r2SCAN+rVV10 gives the band of the O-H stretch of weakly hydrogen-bonded OH bonded to Si (2 modes per cell) at the reacting site before the step O-SiMe3* + [AlMe2(OiPr)]2 → O-Al2Me3(OiPr)2* + SiMe4 (earlier: SiMe3(NMe2) binds at O-H and loses NMe2 as HNMe2) on α-cristobalite SiO2(101) surface with 4.9 single silanol groups per nm² (1.6 nm² supercell) (remark: not checked against measurements) a per-cell infrared absorption intensity for light polarized normal to the surface of 4.1 km/mol.
rev-vdW-DF2 gives the band of the Si-O stretch of OH bonded to Si (2 modes per cell) at the reacting site before the step O-H* + O-MoO2Cl* → (O)2MoO2* + HCl (earlier: MoO2Cl2 binds at O-H and loses Cl as HCl) on Si(100)-2×1 saturated with one OH and one H per dimer (OH groups aligned on one side of the row) (1.2 nm² supercell) (remark: not checked against measurements) a per-cell infrared absorption intensity for light polarized normal to the surface of 33 km/mol.